formula; space group; functional; mean atomic volume [Å³/atom]
Mo₄CuGeC₂; #187; GGA-PBEsol; 13
Ir₂ZnAl; #123; GAM; 14